[ωB97M-V//ωB97X-D3(BJ)] the gas-phase dissociative ionization e⁻ + Pd(PMe3) → Pd⁺ + PMe3 + 2 e⁻ (remark: not checked against measurements; unsure, as CCSD(T) disagrees): thermodynamic energy threshold E_thr at 0 K = 10.01 eV
[CCSD(T)//ωB97X-D3(BJ)] dissociative attachment process e + VBr4 → Br + VBr3⁻ in the gas phase (remark: not checked against measurements; a large triples correction): thermodynamic energy threshold E_thr at 0 K = -0.43 eV
[ωB97M-V//ωB97X-D3(BJ)] the gas-phase dissociative electron attachment e⁻ + ZnMe(OiPr) → Zn(OiPr) + CH3⁻ (remark: not checked against measurements): thermodynamic energy threshold E_thr at 0 K = 3.19 eV
[r2SCAN-D4//ωB97X-D3(BJ)] electron ionization of gaseous Ru(CO)3(PF3) with neutral loss of Ru(CO)2(PF3) to leave CO⁺ and 2 free electrons (remark: not checked against measurements): thermodynamic energy threshold E_thr at 0 K = 15.77 eV
[ωB97M-V//ωB97X-D3(BJ)] the gas-phase dissociative electron attachment e⁻ + CoOBr2 → CoOBr + Br⁻ (remark: not checked against measurements; the double hybrid and the other functionals disagree): thermodynamic energy threshold E_thr at 0 K = -2.21 eV
[PBE0-D3(BJ)//ωB97X-D3(BJ)] the gas-phase dissociative electron attachment e⁻ + IrHF → IrH⁻ + F (remark: not checked against measurements; a ground state's spin is unsure): thermodynamic energy threshold E_thr at 0 K = 2.65 eV
[PBE0-D3(BJ)//ωB97X-D3(BJ)] dissociative electron ionisation of an isolated SnFCl molecule giving neutral SnF, Cl⁺ and 2 outgoing electrons (remark: not checked against measurements): thermodynamic energy threshold E_thr at 0 K = 17.00 eV
[r2SCAN-D4//ωB97X-D3(BJ)] gas-phase dissociative ionization e⁻ + hfac → CF3C(O)CHCO⁺ + CF3 + 2 e⁻, parent molecule: the neutral radical of the hexafluoroacetylacetonato ligand (remark: not checked against measurements): thermodynamic energy threshold E_thr at 0 K = 11.02 eV
[r2SCAN-D4//ωB97X-D3(BJ)] the gas-phase ion-pair formation e⁻ + ZnEtCl → ZnEt⁺ + Cl⁻ + e⁻ (remark: not checked against measurements): thermodynamic energy threshold E_thr at 0 K = 8.13 eV
[PBE0-D3(BJ)//ωB97X-D3(BJ)] dissociative ionization channel Mn(allyl)(g) + e⁻ → Mn(g) + allyl⁺(g) + 2 e⁻ (remark: not checked against measurements): thermodynamic energy threshold E_thr at 0 K = 9.47 eV
[B2GP-PLYP-D3(BJ)//ωB97X-D3(BJ)] gas-phase EI fragmentation of GeH2(OH) giving [GeH2]⁺ (a loose complex of fragments) + OH + 2e⁻ (remark: not checked against measurements): thermodynamic energy threshold E_thr at 0 K = 11.93 eV
[r2SCAN-D4//ωB97X-D3(BJ)] TiCl3(OH2)⁺ + Cl + 2e⁻ channel in electron ionization of gaseous TiCl4(OH2) (remark: not checked against measurements): thermodynamic energy threshold E_thr at 0 K = 10.87 eV
[B2GP-PLYP-D3(BJ)//ωB97X-D3(BJ)] gas-phase ion-pair formation e⁻ + Rh(Me-amd)(cod) → Rh(Me-amd)⁻ + cod⁺ + e⁻, Me-amd: N,N'-dimethylacetamidinato, cod: 1,5-cyclooctadiene (remark: not checked against measurements; a ground state's spin is unsure): thermodynamic energy threshold E_thr at 0 K = 12.43 eV
[r2SCAN-D4//ωB97X-D3(BJ)] loss of F⁻ from C6F12O on gas-phase electron attachment to leave neutral CF3CFC(O)CF(CF3)2, parent molecule: perfluoro(2-methyl-3-pentanone) (remark: not checked against measurements): thermodynamic energy threshold E_thr at 0 K = 1.03 eV
[ωB97M-V//ωB97X-D3(BJ)] gas-phase dissociative electron attachment e⁻ + AlH2Et → AlHEt + H⁻ (remark: not checked against measurements): thermodynamic energy threshold E_thr at 0 K = 2.89 eV
[r2SCAN-D4//ωB97X-D3(BJ)] gas-phase dissociative electron attachment e⁻ + Bi(NMe2)3 → Bi(NMe2)2⁻ + NMe2 (remark: not checked against measurements): thermodynamic energy threshold E_thr at 0 K = 0.53 eV
[PBE0-D3(BJ)//ωB97X-D3(BJ)] electron ionization of gaseous SnCl(NH2)2 with neutral loss of SnCl(NH2) to leave NH2⁺ and 2 free electrons (remark: not checked against measurements): thermodynamic energy threshold E_thr at 0 K = 12.31 eV
[B2GP-PLYP-D3(BJ)//ωB97X-D3(BJ)] OsOCl2⁺ + O + 2e⁻ channel in electron ionization of gaseous OsO2Cl2 (remark: not checked against measurements): thermodynamic energy threshold E_thr at 0 K = 14.04 eV
[B2GP-PLYP-D3(BJ)//ωB97X-D3(BJ)] the gas-phase dissociative electron attachment e⁻ + Ru(allyl)Br(CO)3 → RuBr(CO)3 + allyl⁻ (remark: not checked against measurements): thermodynamic energy threshold E_thr at 0 K = 2.42 eV
[ωB97M-V//ωB97X-D3(BJ)] gas-phase dissociative ionization e⁻ + SiH3(NHtBu) → SiH3 + NHtBu⁺ (rearranged) + 2 e⁻ (remark: not checked against measurements): thermodynamic energy threshold E_thr at 0 K = 9.06 eV
[PBE0-D3(BJ)//ωB97X-D3(BJ)] gas-phase dissociative ionization e⁻ + TeH(iPr) → Te(iPr)⁺ + H + 2 e⁻ (remark: not checked against measurements): thermodynamic energy threshold E_thr at 0 K = 10.69 eV
[r2SCAN-D4//ωB97X-D3(BJ)] gas-phase dissociative ionization e⁻ + IrMe(CO)2 → IrMe(CO)⁺ + CO + 2 e⁻ (remark: not checked against measurements): thermodynamic energy threshold E_thr at 0 K = 10.32 eV
[r2SCAN-D4//ωB97X-D3(BJ)] dipolar dissociation (DD) channel e⁻ + GaCl2(OSiH3) → Cl⁻ + [GaCl(OSiH3)]⁺ + e⁻ (gas phase) (remark: not checked against measurements): thermodynamic energy threshold E_thr at 0 K = 8.53 eV
[ωB97M-V//ωB97X-D3(BJ)] gas-phase dissociative electron attachment e⁻ + 4-FC6H4NH2 → C6H5FN⁻ (SMILES [NH]c1ccc(F)cc1) + H, parent molecule: 4-fluoroaniline (remark: not checked against measurements): thermodynamic energy threshold E_thr at 0 K = 2.26 eV
[CCSD(T)//ωB97X-D3(BJ)] gas-phase dissociative ionization e⁻ + HfMeCl2 → HfCl2⁺ + CH3 + 2 e⁻ (remark: not checked against measurements): thermodynamic energy threshold E_thr at 0 K = 10.65 eV
[CCSD(T)//ωB97X-D3(BJ)] VOBr2⁺ + Br + 2e⁻ channel in electron ionization of gaseous VOBr3 (remark: not checked against measurements; some of this molecule's thresholds have a large triples correction): thermodynamic energy threshold E_thr at 0 K = 12.22 eV
[CCSD(T)//ωB97X-D3(BJ)] gas-phase ion-pair formation e⁻ + BMe(OiPr) → BMe⁺ + OiPr⁻ + e⁻ (remark: not checked against measurements): thermodynamic energy threshold E_thr at 0 K = 11.73 eV
[r2SCAN-D4//ωB97X-D3(BJ)] dissociative attachment process e + IrCl(OH) → Cl + Ir(OH)⁻ in the gas phase (remark: not checked against measurements; a ground state's spin is unsure): thermodynamic energy threshold E_thr at 0 K = 2.89 eV
[B2GP-PLYP-D3(BJ)//ωB97X-D3(BJ)] the gas-phase ion-pair formation e⁻ + W(CO)4(SMe2) → W(CO)3(SMe2)⁻ + CO⁺ + e⁻ (remark: not checked against measurements): thermodynamic energy threshold E_thr at 0 K = 14.76 eV
[ωB97M-V//ωB97X-D3(BJ)] the gas-phase ion-pair formation e⁻ + Mn(OH)2 → Mn(OH)⁺ + OH⁻ + e⁻ (remark: not checked against measurements): thermodynamic energy threshold E_thr at 0 K = 10.05 eV
[PBE0-D3(BJ)//ωB97X-D3(BJ)] gas-phase ion-pair formation e⁻ + AuMe(PF3) → AuMe⁺ + PF3⁻ + e⁻ (remark: not checked against measurements): thermodynamic energy threshold E_thr at 0 K = 11.05 eV
[CCSD(T)//ωB97X-D3(BJ)] gas-phase dipolar dissociation e⁻ + CF2BrCF2Br → CF2Br⁺ + CF2Br⁻ + e⁻, parent molecule: 1,2-dibromotetrafluoroethane (remark: not checked against measurements): thermodynamic energy threshold E_thr at 0 K = 9.86 eV